{"formula": "m-hafnium(IV) oxide", "case": "defect pair of a La-on-Hf substitution and a Sn-on-Hf substitution", "xc": "HSE06 hybrid DFT", "Eb (EF = Ev + Eg/2, positive = bound) [eV]": 0.21, "Eb (n-type limit, EF = Ec, positive = bound) [eV]": -0.14, "Eb (neutral defects, positive = bound) [eV]": 0.44}
{"formula": "tetragonal ZnGa₂GeN₄", "sg": "I4̄2m, tetragonal", "case": "Ni-on-Zn substitution", "xc": "r²SCAN with HSE06 band edges", "remark": "further charges may be stable", "zero-phonon line energy E_ZPL for capture of an electron by the defect with charge +1 [eV]": 1.89, "E_rel (e⁻ capture at q = +1) [eV]": 0.45, "⟨ħω⟩ (e⁻ capture, initial q = +1) [meV]": 63, "lower limit on the Huang–Rhys factor for electron capture by a center of charge +1": 7.1, "classical energy barrier to non-radiative electron capture by the defect in charge state +1 [eV]": 1.15, "peak photon energy emitted if electron capture by the +1 charge state is radiative [eV]": 1.44}
{"formula": "monoclinic SnGeS₃", "sg": "P2₁/c, monoclinic", "case": "In-on-Sn substitution", "xc": "HSE06 hybrid DFT", "remark": "further charges may be stable", "trap level Et − Ev (−1/+1) [eV]": 0.92, "trap depth Ec − Et (−1/+1) [eV]": 1.25}
{"formula": "hexagonal V₅Ge₃ (vanadium germanide)", "sg": "P6₃/mcm, hexagonal", "case": "(0001) facet, a half layer of V termination above V₃Ge₃", "xc": "r2SCAN meta-GGA", "sphere-integrated magnetic moment of the topmost vanadium atoms [μB]": 1.86}
{"formula": "diamond cubic Si", "sg": "Fd-3m", "case": "As on Si's site next to Sn on Si's site", "xc": "r2SCAN meta-GGA", "energy of the lowest-lying structure found with net charge +1 and pair distance 3.85 Å, referenced to the closest pair [eV]": 0.15, "energy of the lowest-lying structure found with net charge +1 and pair distance 4.52 Å, referenced to the closest pair [eV]": 0.16, "energy of the lowest-lying structure found with net charge +1 and pair distance 5.45 Å, referenced to the closest pair [eV]": 0.15}
{"formula": "rhombohedral silver bismuth diselenide", "case": "Se-on-Bi antisite defect, at the defect's most favorable μ limit", "xc": "r²SCAN with HSE06 band edges", "ΔHf (EF = E_VBM + Eg/2) [eV]": 1.07}
{"formula": "Ge4SeS3", "sg": "P-1", "case": "(-112) surface, ending in 2 S over Se", "xc": "r²SCAN+rVV10", "E − E_VBM of occupied surface states [eV]": 0.14, "average surface stress (fxx + fyy)/2 (positive in tension) [N/m]": 0.1}
{"formula": "tetragonal SrMnSbF", "sg": "P4/nmm, tetragonal", "case": "neutral missing Mn atom, manganese chemical potential at its upper limit", "xc": "r2SCAN meta-GGA", "formation energy E_f [eV]": 1.96}
{"formula": "monoclinic Bi₃FeO₇ (bismuth iron oxide)", "sg": "P2₁, monoclinic", "xc": "r²SCAN+U", "enthalpy of formation [eV/atom]": -1.30}
{"formula": "triclinic CuZn₂(AsO₄)₂", "sg": "P1̄, triclinic", "case": "(001) facet, O termination above O and Zn, from the bulk band edges", "xc": "HSE06 hybrid DFT", "VBM depth below vacuum [eV]": 8.91}
{"formula": "La6SiP2Se3", "sg": "C2/m", "case": "(100) surface, ending in La2PSe over La2SiSe", "xc": "r²SCAN+rVV10", "average surface stress (fxx + fyy)/2 (positive in tension) [N/m]": 1.1}
{"formula": "CaSi2O5", "sg": "P-1", "case": "(100) surface, ending in O over CaO, from the bulk band edges", "xc": "r2SCAN meta-GGA", "VBM depth below vacuum [eV]": 6.55}
{"formula": "monoclinic nickel(II) metavanadate (NiV₂O₆)", "sg": "C2/c, monoclinic", "case": "(111̄) facet, O termination above V, from the bulk band edges", "xc": "r²SCAN+U", "CBM depth below vacuum [eV]": 5.77}
{"formula": "alpha-silver antimony disulfide", "sg": "C2/c, monoclinic", "case": "(312̄) facet, 3 S termination above S, from the bulk band edges", "xc": "HSE06 hybrid DFT", "CBM depth below vacuum [eV]": 3.85}
{"formula": "Bi2NiO6", "sg": "P42/mnm", "case": "(001) surface, ending in half a plane of NiO2 over BiO2", "xc": "r2SCAN meta-GGA", "sphere-integrated magnetic moment of the topmost nickel atoms [μB]": 1.82}
{"formula": "hexagonal Hf₃Nb₂Ga₃ intermetallic", "sg": "P6₃/mcm, hexagonal", "case": "(0001) facet, a half layer of Nb termination above Hf₃Ga₃", "xc": "r2SCAN meta-GGA", "surface energy [J/m²]": 2.28}
{"formula": "orthorhombic Ba₂Si₅N₈", "sg": "Pmn2₁, orthorhombic", "case": "C-on-N substitution, at (0, 0.58, 0.1), Wyckoff 2a", "xc": "r²SCAN with HSE06 band edges", "remark": "further charges may be stable", "zero-phonon line energy E_ZPL for capture of an electron by the defect with charge 0 [eV]": 2.69, "E_rel (e⁻ capture at q = 0) [eV]": 0.85, "⟨ħω⟩ (e⁻ capture, initial q = 0) [meV]": 82, "lower limit on the Huang–Rhys factor for electron capture by a center of charge 0": 10.3, "classical energy barrier to non-radiative electron capture by the defect in charge state 0 [eV]": 1.01, "peak photon energy emitted if electron capture by the 0 charge state is radiative [eV]": 1.84}
{"formula": "beta-gallium sesquioxide", "case": "defect pair of a Cl-on-O substitution and a Mg-on-Ga substitution", "xc": "HSE06 hybrid DFT", "Eb (Fermi level at the host's own trapped hole's level, positive = bound) [eV]": 0.19, "Eb (EF = Ev + Eg/2, positive = bound) [eV]": 0.65, "Eb (n-type limit, EF = Ec, positive = bound) [eV]": 0.65, "Eb (neutral defects, positive = bound) [eV]": 4.05}
{"formula": "xenotime erbium(III) phosphate", "case": "missing Er atom, at the defect's most favorable μ limit", "xc": "r²SCAN with HSE06 band edges", "ΔHf (EF = E_VBM + Eg/2) [eV]": -0.47}
{"formula": "triclinic Gd₂Mo₄O₁₅ (gadolinium molybdenum oxide)", "sg": "P1̄, triclinic", "case": "neutral missing Mo atom, Mo-rich chemical potentials, position 2i, (x, y, z) = (0.48, 0.07, 0.13)", "xc": "r2SCAN meta-GGA", "formation energy E_f [eV]": 11.71}
{"formula": "rhombohedral lanthanum iron oxide", "case": "(112̄0) facet, 2 O termination above O, from the bulk band edges", "xc": "HSE06 hybrid DFT", "VBM depth below vacuum [eV]": 6.53}
{"formula": "Ba", "sg": "Im-3m", "case": "(100) surface, ending in Ba over Ba", "xc": "r2SCAN meta-GGA", "average surface stress (fxx + fyy)/2 (positive in tension) [N/m]": 0.4}
{"formula": "triclinic Bi₃NbO₇ (bismuth niobium oxide)", "sg": "P1̄, triclinic", "case": "(010) facet, Bi termination above Bi and O", "xc": "r2SCAN meta-GGA", "E_CBM − ESS (lowest unoccupied surface state) [eV]": 0.13, "average surface stress (fxx + fyy)/2 (positive in tension) [N/m]": 0.2}
{"formula": "monoclinic CsLiCN₂", "sg": "P2/c, monoclinic", "case": "Sr-on-Cs substitution", "xc": "r²SCAN with HSE06 band edges", "0–0 transition energy for hole capture starting from charge state 0 [eV]": 3.16, "relaxation energy E_rel (hole capture, initial charge 0) [eV]": 1.44, "average phonon energy for hole capture in charge state 0 [meV]": 34, "classical hole capture barrier (q = 0) [eV]": 0.51, "Eem (radiative h⁺ capture, initial charge 0) [eV]": 1.72, "PL FWHM (300 K, hole capture, initial charge 0) [eV]": 0.69}
{"formula": "Ni₀.₆₂₅Mg₀.₃₇₅WO₄", "sg": "P2/c, monoclinic", "case": "random mixed crystal", "xc": "r²SCAN+U", "volume [Å^3/atom]": 10.8}
{"formula": "Heusler Ni₂TaAl", "case": "(100) facet, TaAl termination above 2 Ni", "xc": "r2SCAN meta-GGA", "work function Φ [eV]": 4.25}
{"formula": "α-beryllium monoxide", "case": "defect pair of a missing Be atom and a missing O atom", "xc": "r2SCAN meta-GGA", "remark": "v_Be–v_O(-4) is lower with its parts further apart; v_Be–v_O(-4) may not be converged", "metastable trap level Et − Ev (−4/−3) [eV]": 8.56}
{"formula": "monoclinic gallium orthoniobate (GaNbO₄)", "sg": "C2/m, monoclinic", "case": "Fe-on-Nb substitution", "xc": "r²SCAN with HSE06 band edges", "trap level Et − Ev (0/+1) [eV]": 1.26, "trap depth Ec − Et (0/+1) [eV]": 3.86, "trap level Et − Ev (−1/0) [eV]": 2.19, "trap depth Ec − Et (−1/0) [eV]": 2.93, "trap level Et − Ev (−2/−1) [eV]": 2.64, "trap depth Ec − Et (−2/−1) [eV]": 2.48}
{"formula": "hexagonal Mg₂Ti₃O₈ (magnesium titanium oxide)", "sg": "P6₃mc, hexagonal", "case": "Al-on-Mg substitution, 2b site (1/3, 2/3, 0.39), under the growth conditions most favorable for the defect", "xc": "r²SCAN with HSE06 band edges", "remark": "further charges may be stable", "defect formation energy ΔHD,q (q = +1, EF = EV) [eV]": -3.90}
{"formula": "HgCd7Te8", "sg": "F-43m", "case": "Cd migration by the interstitial mechanism, charge: 2, path: the easiest", "xc": "HSE06 on a learned potential's paths", "diffusion barrier [eV]": 0.74}
{"formula": "A15 Nb₃Sb", "case": "(110) facet, a half layer of Sb termination above Nb", "xc": "r2SCAN meta-GGA", "shift of the outer Sb atoms toward the vacuum, relative to the slab midplane [Å]": -0.04}
{"formula": "tetragonal lanthanum oxide fluoride", "sg": "P4/nmm, tetragonal", "case": "(100) facet, a half layer of LaOF termination above LaOF, from the bulk band edges", "xc": "HSE06 hybrid DFT", "VBM depth below vacuum [eV]": 5.96}